Calculated properties

Calculations on TaN(10-10) (P-6m2)/rhombohedral InSe(0001) with r2SCAN+rVV10 yield a shortest distance across of 3.27 Å and an interface dipole of 0.02 eV. With HSE06 with spin–orbit coupling, we obtain for the In0.125Al0.875As0.25Sb0.75/InAs heterojunction grown on GaSb(001) an electron barrier from the first layer into the second of -1.299 eV, a hole barrier from the first layer into the second of 0.151 eV, a computed first layer's gap of 1.410 eV and a computed second layer's gap of 0.263 eV. With r2SCAN with HSE06 band edges, we obtain for a LaPd3 contact on GaP(110) (remark: this method failed its lab check) an electron barrier of 1.44 eV and a hole barrier of 0.80 eV. With r2SCAN with HSE06 band edges, we obtain for amorphous Al2O3 covered by PtRu (remark: a learned potential made the glass; doubtful) a hole barrier of 3.473 eV. Calculations on the GaN–amorphous Al0.8Zr0.2O1.37N0.15 interface with r2SCAN with hybrid band edges (remark: a learned potential made the glass) yield a hole barrier of 0.868 eV. Calculations on P-6m2 MoP(0001) on P63/mmc BaNiO3(10-10) with r2SCAN+rVV10 (remark: this method failed a lab check: work of separation) yield a work of separation of 2.19 J/m². Calculations on a TiCu2Al contact on diamond(111) with r2SCAN with HSE06 band edges (remark: this method failed its lab check) yield an electron barrier of 3.96 eV and a hole barrier of 1.33 eV. With r2SCAN meta-GGA, we obtain for a HfW2 contact on F-terminated diamond(001) an interface energy of -1.29 J/m². With r2SCAN meta-GGA, we obtain for TaCo2Ga on AlGaN2(0001) an interface energy of 2.21 J/m². Calculations on amorphous P0.8Nb0.2O2.5 on GaN with r2SCAN meta-GGA (remark: a learned potential made the glass) yield an insulator density of 2.376 g/cm³ and an insulator's optical permittivity of 2.349. Calculations on the In0.875Al0.125As/InAs0.75P0.25 heterojunction grown on GaSb(001) with HSE06 with spin–orbit coupling yield an electron barrier from the first layer into the second of -0.041 eV, a hole barrier from the first layer into the second of 0.029 eV, a computed first layer's gap of 0.448 eV and a computed second layer's gap of 0.435 eV. Calculations on monoclinic ZrO2(110) covered by RuB2(001) with r2SCAN+rVV10 with HSE06 band edges (remark: this method failed a lab check: a barrier's change between two metals on one substrate) yield an electron barrier of 1.89 eV and a hole barrier of 3.32 eV. Calculations on Si2N2O(110)/ferroelectric orthorhombic HfO2(100) with r2SCAN+rVV10 yield a work of separation of 2.75 J/m², a shortest distance across of 1.66 Å and an interface dipole of 0.45 eV. Calculations on a WSi2 contact on Si(111), with O segregated at the interface with r2SCAN with HSE06 band edges (remark: this method failed its lab check) yield an electron barrier of 0.44 eV and a hole barrier of 0.68 eV. With r2SCAN with HSE06 band edges, we obtain for Sb3Sr on amorphous ZrO2 (remark: a learned potential made the glass; doubtful) a hole barrier of 4.083 eV. With r2SCAN meta-GGA, we obtain for Cr3Si on Si(110), with segregated C an interface energy of 1.81 J/m². With HSE06 with r2SCAN's spin-orbit shift, we obtain for a SnS/WSTe heterobilayer a computed lower sheet's gap of 1.649 eV and a computed upper sheet's gap of 2.126 eV. With r2SCAN meta-GGA, we obtain for amorphous SiO2/largely crystalline HfO2 with an oxide layer of 75% Ti and 25% Yb (remark: a learned potential made the glass) a threshold shift of -0.087 V, an added thickness of 2.455 Å and an energy per cation from its crystalline oxide of 0.097 eV. Calculations on P-3m1 La2O3(0001) on R-3 BiI3(0001) with r2SCAN+rVV10 yield a work of separation of 0.27 J/m², a shortest distance across of 3.24 Å and an interface dipole of 0.04 eV. Calculations on Ia-3 Gd2O3(110) on Fm-3m Li2Se(110) with r2SCAN+rVV10 with HSE06 band edges (remark: 4f levels left out) yield a valence offset (film less substrate) of -1.73 eV and a conduction offset (film less substrate) of -0.02 eV. With r2SCAN+rVV10 with HSE06 band edges, we obtain for SiB3(100) covered by PdSb2(100) (remark: this method failed a lab check: a barrier's change between two metals on one substrate) an electron barrier of 1.07 eV and a hole barrier of 1.12 eV. Calculations on a RhO2 contact on AlN(000-1) with r2SCAN meta-GGA yield an interface energy of -5.10 J/m². With r2SCAN+rVV10, we obtain for R-3c TeO3(01-12) on F-43m GaP(110) a work of separation of 2.73 J/m², a shortest distance across of 1.56 Å and an interface dipole of 2.95 eV. With dielectric-dependent PBE0, we obtain for the GaN–amorphous Sr0.8Dy0.2O1.1 interface (remark: a learned potential made the glass; 4f levels left out) a computed insulator gap of 4.544 eV.